Computed values

| compound | symmetry | case | theory | remark | result |
|---|---|---|---|---|---|
| Ti | P63/mmc | Ca substituting for Ti at the unstable stacking fault for 1/3[-12-10] slip on (10-10) | r²SCAN | this method probably overstates the magnetism | d_min(Ca–X) at the site nearest the fault plane, X = any neighboring atom 2.80 Å; nearest-neighbor distance of Ca far from the fault 2.984 Å |
| aluminum nitride AlN | P63mc | Ca substituting for Al at an a-type threading edge dislocation (TED), Burgers vector 1/3⟨11-20⟩, line along [0001], glide plane (1-100), core structure: 4 ring, one defect per 10.0 Å of line | r²SCAN | - | nearest-neighbor distance of Ca at the dislocation core, charge state -1 2.34 Å; Loewdin partial charge of the calcium atom at the dislocation core, for overall defect charge -1 1.82 e; core-centre distance of the minimum-energy site, charge -1 0.5 Å; excess Voronoi volume, in the undecorated dislocation core, of the lowest-energy site for defect charge -1 8.5 % |